{"formula": "Sr2Ni5Cu5", "sg": "Pmmm", "xc": "r²SCAN", "remark": "metallic, and in good metals electrons carry most of the heat", "B/G": 2.12, "speed of longitudinal sound waves [km s⁻¹]": 4.98, "transverse sound velocity [km s⁻¹]": 2.68, "average speed of sound [km s⁻¹]": 2.99, "Debye temperature θ_D [K]": 364, "minimum lattice thermal conductivity κ_min [W m-1 K-1]": 0.96}